* TiZnAl5As7 in P1: DFT-HSE06 calculated least direct gap 1.93 eV